First-principles data

When the aqueous conversion of [Hg(C3H4N2)2(H2O)2]²⁺ (roughly seesaw, singlet, ligand bound by 2 ring N, protonated at ring N ×2) to [Hg(C3H4N2)2(H2O)]²⁺ (T-shaped, singlet, ligand bound by 2 ring N, protonated at ring N ×2) (balanced by liquid water; ligand, in any protonation state: imidazole) is calculated with r²SCAN-D4/SMD//B3LYP-D4 with no outer waters (remark: not checked against measurements), the ΔG° at 25 °C is -1.8 kJ/mol. When the aqueous conversion of [Y(C6H4O2)(OH)(H2O)5] (dodecahedral, singlet, ligand bound by 2 phenolic O) to [Y(C6H4O2)(OH)(H2O)4] (pentagonal bipyramidal, singlet, ligand bound by 2 phenolic O) (balanced by liquid water; ligand, in any protonation state: catecholate) is calculated with LC-ωPBE-D3(BJ)/SMD//B3LYP-D4 with no outer waters (remark: not checked against measurements), the ΔG° at 25 °C is -20.2 kJ/mol. We ran PBE0-D3(BJ)/SMD//B3LYP-D4 with no outer waters on the aqueous conversion of [Al(C9H6NO)(H2O)4]²⁺ (octahedral, singlet, ligand bound by 1 phenolic O and 1 ring N) to [Al(C9H7NO)(OH)(H2O)4]²⁺ (octahedral, singlet, ligand bound by 1 phenolic O, protonated at ring N) (balanced by liquid water; ligand, in any protonation state: 8-hydroxyquinolinate) (remark: not checked against measurements) and found that its ΔG° at 25 °C is 8.0 kJ/mol. When the aqueous conversion of [Ce(C2H3O2)3(H2O)4] (distorted tricapped trigonal prismatic, doublet, ligand bound by 5 carboxyl O) to [Ce(C2H3O2)3(H2O)5] (square antiprismatic, doublet, ligand bound by 3 carboxyl O) (balanced by liquid water; ligand, in any protonation state: acetate) is calculated with ωB97M-V/SMD//B3LYP-D4 with no outer waters (remark: not checked against measurements), the ΔG° at 25 °C is 10.7 kJ/mol. We ran PBE0-D3(BJ)/SMD//B3LYP-D4 with no outer waters on the aqueous conversion of [Ba(H2SiO4)(H2O)8] (distorted capped square antiprismatic, singlet, ligand bound by 1 O, protonated at O ×2) to [Ba(H3SiO4)(OH)(H2O)6] (dodecahedral, singlet, ligand bound by 1 O, protonated at O ×3) (balanced by liquid water; ligand, in any protonation state: silicate) (remark: not checked against measurements) and found that its ΔG° at 25 °C is -3.7 kJ/mol. When the aqueous conversion of [Sn(C6H4O7)(H2O)]²⁻ (distorted seesaw, singlet, ligand bound by 1 alcohol O and 2 carboxyl O) to [Sn(C6H4O7)]²⁻ (trigonal pyramidal, singlet, ligand bound by 1 alcohol O and 2 carboxyl O) (balanced by liquid water; ligand, in any protonation state: citrate) is calculated with PBE0-D3(BJ)/SMD//B3LYP-D4 with no outer waters (remark: not checked against measurements), the ΔG° at 25 °C is 11.3 kJ/mol. When the aqueous conversion of [Ce(H3SiO4)2(H2O)6]²⁺ (dodecahedral, singlet, ligand bound by 2 O, protonated at O ×6) to [Ce(H3SiO4)2(H2O)5]²⁺ (dodecahedral, singlet, ligand bound by 2 O and 1 OH, protonated at O ×5 and coordinated O) (balanced by liquid water; ligand, in any protonation state: silicate) is calculated with ωB97M-V/SMD//B3LYP-D4 with no outer waters (remark: not checked against measurements), the ΔG° at 25 °C is 9.7 kJ/mol. We ran ωB97M-V/SMD//B3LYP-D4 with no outer waters on the aqueous conversion of [Sr(C2H4NO2)(OH)(H2O)6] (distorted dodecahedral, singlet, ligand bound by 1 carboxyl O) to [Sr(C2H4NO2)(OH)(H2O)4] (capped octahedral, singlet, ligand bound by 1 amine N and 1 carboxyl O) (balanced by liquid water; ligand, in any protonation state: glycinate) (remark: not checked against measurements) and found that its ΔG° at 25 °C is -0.8 kJ/mol. When the aqueous conversion of [Sc(C2H7O7P2)(H2O)6]²⁺ (square antiprismatic, singlet, ligand bound by 2 phosphoryl O, protonated at alcohol O and phosphoryl O ×3) to [Sc(C2H7O7P2)(H2O)7]²⁺ (square antiprismatic, singlet, ligand bound by 1 phosphoryl O, protonated at alcohol O and phosphoryl O ×3) (balanced by liquid water; ligand, in any protonation state: 1-hydroxyethane-1,1-diphosphonate) is calculated with LC-ωPBE-D3(BJ)/SMD//B3LYP-D4 with no outer waters (remark: not checked against measurements), the ΔG° at 25 °C is 22.8 kJ/mol. We ran LC-ωPBE-D3(BJ)/SMD//B3LYP-D4 with no outer waters on the aqueous conversion of [Sn(C6H4O7)(H2O)]²⁻ (distorted seesaw, singlet, ligand bound by 1 alcohol O and 2 carboxyl O) to [Sn(C6H4O7)(H2O)]²⁻ (trigonal pyramidal, singlet, ligand bound by 1 alcohol O and 1 carboxyl O) (ligand, in any protonation state: citrate) (remark: not checked against measurements) and found that its ΔG° at 25 °C is 31.4 kJ/mol. When the aqueous conversion of [Hg(C2H3O2)(OH)(H2O)2] (distorted seesaw, singlet, ligand bound by 1 carboxyl O) to [Hg(C2H3O2)(OH)(H2O)] (T-shaped, singlet, ligand bound by 1 carboxyl O) (balanced by liquid water; ligand, in any protonation state: acetate) is calculated with ωB97M-V/SMD//B3LYP-D4 with no outer waters (remark: not checked against measurements), the ΔG° at 25 °C is -8.2 kJ/mol. When the aqueous conversion of [Co(C2H3O2)3(H2O)3]⁻ (octahedral, quartet, ligand bound by 3 carboxyl O) to [Co(C2H3O2)3(H2O)2]⁻ (octahedral, quartet, ligand bound by 4 carboxyl O) (balanced by liquid water; ligand, in any protonation state: acetate) is calculated with PBE0-D3(BJ)/SMD//B3LYP-D4 with no outer waters (remark: not checked against measurements), the ΔG° at 25 °C is 0.6 kJ/mol.